Ag20Bi3TcOF31 (Cm)
functional: HSE06
theoretical bandgap energy: 2.40 eV

Hf6Pd16Ge7 (Fm-3m)
functional: LDA
elastic shear modulus: 70 GPa
E-modulus: 189 GPa

4H-SiC
functional: r2SCAN
m_e*: 0.36 m0
experiment: electron mass 0.36 m_e (4H, conductivity)

Mg2Ta2Mo3N8 (Cmc21), (0 0 1) surface
functional: PBEsol
remark: may be polar
E_surf: 2.64 J m-2

BaGeSiO5 (P212121)
functional: a search for surface states (r2SCAN)
theoretical part of the energy gap E_g taken up by surface states: 0.06 eV
theoretical intrusion of filled surface bands into the bulk gap: 0.03 eV
theoretical extent of unoccupied surface states into the band gap: 0.03 eV

BaAgAl3 (I4mm)
functional: r2SCAN
formation energy: -0.27 eV per atom

NbPt7B (P4/mcc), (1 0 3) surface
functional: r2SCAN+rVV10
E_surf: 1.86 J m-2

Li6Nb2O7 (P-1), (0 0 1) surface
functional: r2SCAN
E_surf: 0.62 J m-2

rhombohedral LaAlO3 (R-3c), (10-14) surface, slab: large
functional: the study of adsorption in HSE06 (starting from r2SCAN's structures)
energy of adsorption of OH from the Heyd–Scuseria–Ernzerhof (HSE06) functional: 1.30 eV

3R-ZrCl2 (R3m), (11-20) surface, slab: large
functional: the study of adsorption in HSE06+D4 (starting from r2SCAN's structures)
HSE06+D4 adsorption energy of hydrogen: -0.93 eV

Ba3Pt2Bi7 (P2/m), (2 2 -1) surface
functional: r2SCAN+rVV10
vacuum work function: 3.52 eV

Al8Sb2Te9 (P21)
functional: HSE06
theoretical bandgap energy: 1.85 eV

Ni(N2)(NO3)2 (Pc)
functional: r2SCAN+U+rVV10
theoretical density: 2.41 g/cm³
energy relative to competing phases: 27 meV per atom

Sc7Ge4 (C2/m)
functional: r2SCAN
K_0: 86 GPa

Ag15GaAl16Te8S24 (P1)
functional: r2SCANh
theoretical E_g^SOC: 2.21 eV
theoretical density: 4.33 g/cm³

Ba3Y2Zr2Si16N28 (Cm)
functional: r2SCAN
formation energy: -1.41 eV per atom

LiY2BiO6 (P21/c)
functional: a learned potential, on a structure that the potential relaxed and DFT didn't
MLIP-relaxed volume (no DFT relaxation): 12.40 Å³/atom
MLIP formation energy (MLIP-relaxed structure, no DFT relaxation): -2.656 eV per atom
energy relative to competing phases from a machine-learning potential, on a geometry optimized with the potential but not with DFT: 50 meV per atom

beta-TeO3
functional: HSE06 with spin-orbit coupling where it matters, over all directions
m_e*: 0.51 m0

GaCrO3 (R3c), (0001) surface
functional: r2SCAN
remark: may be polar
E_surf: 1.63 J m-2

La4Mg3W3O18 (C2)
functional: HSE06
theoretical E_g^SOC: 4.31 eV
theoretical density: 6.68 g/cm³
energy relative to competing phases: 8 meV per atom

Ba9Ge4O (I4/m)
functional: r2SCAN
elastic shear modulus: 15 GPa
E-modulus: 39 GPa

NbBC (Cmcm)
functional: r2SCAN
theoretical density: 6.77 g/cm³
energy relative to competing phases: 246 meV per atom
atomization energy per atom: 7.11 eV per atom
density of states at the Fermi level: 0.22 per eV per atom

SrO (P63/mmc)
functional: r2SCAN
energy gain upon hole self-trapping: 0.42 eV
STH level depth: 1.22 eV

Sc3Cu4Au (P4/mmm)
functional: r2SCAN
K_0: 113 GPa

GeSe2 (Fdd2)
functional: HSE06
theoretical smallest direct band-gap energy E_g,dir: 2.53 eV
theoretical E_g^SOC: 2.43 eV
experiment: GeSe2 (P21/c): band gap 2.5 eV (crystalline); GeSe2 (amorphous): optical gap 2.2 eV (optical absorption)

Na3Ca12Bi4Se3Br9 (Pm-3n), (1 1 0) surface
functional: r2SCAN
E_surf: 0.47 J m-2

La3Rh2O7 (Cmc21), (0 1 0) surface
functional: r2SCAN
E_surf: 0.92 J m-2

Ti3NbAl2 (P-3m1)
functional: r2SCAN
theoretical bandgap energy: 0.00 eV

Nb3N (Pnma), (1 2 1) surface
functional: r2SCAN
E_surf: 2.64 J m-2

Ca2Fe10O17 (P321)
functional: r2SCAN+U
elastic shear modulus: 61 GPa
E-modulus: 161 GPa

Be2NiAl2GeO8 (Pmc21), (1 0 2) surface
functional: r2SCAN+U
E_surf: 1.83 J m-2

Ba2P (R-3m)
functional: r2SCAN+rVV10
theoretical density: 3.50 g/cm³
energy relative to competing phases: 28 meV per atom
atomization energy per atom: 3.70 eV per atom
density of states at the Fermi level: 0.27 per eV per atom